[HISS] FeIr2Rh (I-4m2), at 6 GPa: cell volume per atom = 13.3 Å^3/atom